Sr2Pd3O4Cl2 in I4/mmm
functional: DFT-r2SCAN
density: 5.01 g/cm³
energy above competing phases: 253 meV/atom
cohesive energy: 4.19 eV/atom
states at Fermi level: 0.39 per eV per atom

sulvanite-type Cu₃VSe₄
functional: DFT-r2SCAN
density: 5.32 g/cm³
energy above competing phases: -131 meV/atom
cohesive energy: 3.88 eV/atom